formula	symmetry	method	result
Hg3S2	P-1	HSE06+D3	calculated Eg 0.99 eV
Ni-Cu-Zn compound Ni2Cu3Zn2	R-3m, No. 166	DFT-r2SCAN	atomic volume 11.6 Å³ per atom
Si2O3(SO4)	C2	DD-r2SCANH	Eg^dir − Eg (DD-r2SCANH) 0.09 eV
manganese oxide Mn5O8	R-3m, No. 166	r2SCAN+U	total magnetic moment per atom 1.00 Bohr magnetons per atom
Co2O(PO4)	I41/amd	DFT-r2SCAN	total magnetic moment per atom 0.00 Bohr magnetons per atom
calcium yttrium copper sulfide CaYCuS3	Cmcm, No. 63	DFT-HSE06	E_form -1.84 eV/atom
barium gallium aluminum silicide Ba3Ga3Al2Si	P-6m2, No. 187	DFT-r2SCAN	total magnetic moment per atom 0.00 Bohr magnetons per atom
Hf1 O1 S1	P213, No. 198	r2SCAN+rVV10	E_form -2.85 eV/atom